First-principles data

According to r2SCAN+rVV10, quasi-harmonic to first order, AlSb has a mean linear thermal expansion at 300 K by r2SCAN with dispersion forces of 4.3 10⁻⁶/K, a mean linear thermal expansion from 300 to 1000 K by r2SCAN of 4.9 10⁻⁶/K, a mean Grüneisen parameter at 300 K by r2SCAN of 0.57 and a thermal pressure coefficient at 300 K by r2SCAN of 0.73 MPa/K. As measured, it has a linear thermal expansion coefficient of 3.7 10⁻⁶/K (zincblende, 300 K) and a Grüneisen parameter of 0.6 (high-temperature value, thermal expansion).